| formula | symmetry | case | theory | result |
|---|---|---|---|---|
| omega-WB₂ | - | B-site Ga (site 1 of 3), doped with 12.5% gallium | PBEsol | DOS within ~0.4 eV of E_F 0.377 states/eV per atom |
| RuFeIr4 | Pmmm | neutral Ir vacancy (next to 1 Fe, 7 Ir and 4 Ru), 36-atom cell | PBEsol | DOS within ~0.4 eV of E_F 1.046 states/eV per atom; near-E_F spin polarization -0.20 %; largest atomic spin magnetic moment 2.321 μ_B |
| NbMoS₂Se₂ | Imm2 | S-site As (next to 3 Nb), substituted fraction x = 1/8 | vdW-DF | DOS within ~0.4 eV of E_F 0.409 states/eV per atom |
| Ti₃TaC | C2/m | C-site P, substituted fraction x = 1/6 | PBEsol | DOS within ~0.4 eV of E_F 1.056 states/eV per atom |
| V₆MnCo | P4/mmm | - | HSE06 | DOS within ~0.4 eV of E_F 0.609 states/eV per atom |
| ScHf₂B₆ | P3̄1m | Hf-site W, substituted fraction x = 1/12 | HSE06 | DOS within ~0.4 eV of E_F 0.104 states/eV per atom |
| Hf₃Ti₄C₂N₅ | R3m | Hf-site Zr (site 2 of 3), doped with 16.7% zirconium | PBEsol | DOS within ~0.4 eV of E_F 0.328 states/eV per atom |
| CaTiIr2Ge | I-4m2 | neutral Ir vacancy, 25-atom cell | MS0 | DOS within ~0.4 eV of E_F 0.666 states/eV per atom |